formula; symmetry; case; method; remark; E_f [eV]
C2 Si1 Zr3; P6_3/mmc; neutral silicon vacancy defect, 36-atom supercell, referenced to the pure elements; HSE06; doubtful: it includes the strain energy of another functional's geometry; 2.0
InGa7P2As6; Cmm2; neutral As-on-Ga antisite (site 1 of 5), 32-atom cell, from the pure elements; r2SCAN+D4; -; 2.5
Ti2Rh9Zn; P4/mmm; neutral Rh vacancy (site 3 of 4), 48-atom cell, from the pure elements; HSE06; doubtful: it includes the strain energy of another functional's geometry; 2.7
Al2 Cu1 Rh3; P4/mmm; neutral copper vacancy defect, 24-atom supercell, referenced to the pure elements; PET-MAD-S 1.6 (machine-learned potential); -; 1.5
Ba1 In1 Pt2 Sn1; P-1; neutral tin-on-indium antisite, 30-atom supercell, referenced to the pure elements; MACE-MPA-0 (machine-learned potential); -; -0.2
Fr2 I5 Tl3; C2/m; neutral thallium vacancy defect (6-fold site), 30-atom supercell, referenced to the pure elements; PBEsol; -; 1.7
Ag1 Ge1 In1 Se4; I-4; neutral indium vacancy defect, 35-atom supercell, referenced to the pure elements; PBEsol; doubtful: this method may have relaxed the cell to another structure than the given one; 3.2
Mg5 N8 Ta3; R-3m; neutral nitrogen vacancy defect (next to 3 Mg and 3 Ta), 32-atom supercell, referenced to the pure elements; r2SCAN; -; 3.9